Calculated properties

Crystal & System & Method & Remark & Shortest bond length between an N atom of the adsorbate and an Ti atom of the surface [Å] \\
\hline
N2O on the clean Ti-terminated TiN(111) surface & molecularly adsorbed at 1.08 per nm² & rev-vdW-DF2 & may include a change of the slab's magnetic state; at best metastable, as a reacted form is lower in r2SCAN+rVV10 & 2.04 \\